Computed values

- Co<sub>2</sub>Sn<sub>2</sub>Ge (P-4c2): r2SCAN mean atomic volume 17 Å^3/atom
- Pd2AuGaO5 (Pm): r2SCAN mean atomic volume 13 Å^3/atom